Simulation summary

BiAlO3 [Pmm2], at 12 gigapascals | PBE | dilatation ΔV/V -13.43 %
Nb4VSe8 [P63/mmc], at 2 gigapascals | r2SCAN | dilatation ΔV/V -2.560 %